DFT results

When MgO2Zn in Cm is calculated with PBEsol, the shortest O nearest-neighbour distance is 1.963 Å and the longest O–neighbour distance in the first coordination sphere is 1.995 Å.
We ran r2SCAN on BaSrZrTiO6 in Pmm2 (+4.5% biaxial strain in the (001) plane) (remark: doubtful) and found that its shortest O nearest-neighbour distance is 1.811 Å.
When wolframite-type iron tungstate is calculated with PBE, the shortest O nearest-neighbour distance is 1.827 Å and the longest O–neighbour distance in the first coordination sphere is 2.133 Å.
We ran r2SCAN on AsGa3O12P2 in C2 and found that its shortest O nearest-neighbour distance is 1.532 Å and its longest O–neighbour distance in the first coordination sphere is 1.834 Å.
When β-gallium oxide in C2/m is calculated with PBEsol, the shortest O nearest-neighbour distance is 1.839 Å and the longest O–neighbour distance in the first coordination sphere is 2.080 Å.
When O4SiSn in C2 is calculated with PBE, the shortest O nearest-neighbour distance is 1.626 Å and the longest O–neighbour distance in the first coordination sphere is 1.979 Å.
We ran PBEsol on Ba2O6SnTa in P4/mmm (+1.5% isotropic strain within the (001) plane) (remark: doubtful: the k-mesh, or the interpolation on it, may be too coarse) and found that its shortest O nearest-neighbour distance is 1.988 Å and its longest O–neighbour distance in the first coordination sphere is 2.124 Å.
We ran r2SCAN on Ge3O8Ti in C2/m and found that its shortest O nearest-neighbour distance is 1.877 Å and its longest O–neighbour distance in the first coordination sphere is 1.973 Å.